Simulation summary

formula & space group & system & method & result \\
\hline
Ta-Au compound Ta5Au3 & P4/mmm & - & DFT-PBEsol & mean atomic volume 17.2 Å3/atom \\
AuSnSb (gold tin antimonide) & F-43m & - & DFT (LDA) & heat of formation -0.06 eV atom⁻¹ \\
Al-Co-Ni compound Al2Co7Ni & P3m1 & at 20 GPa & DFT (r2SCAN) & density of states within about 0.2 eV of the Fermi energy 0.781 states/eV per atom; spin polarisation near the Fermi level -56.83 %; largest single-site spin moment (m_max) 1.854 μB \\
LiAg2F4 (lithium silver fluoride) & Fd-3m & - & DFT (LDA) & heat of formation -1.71 eV atom⁻¹ \\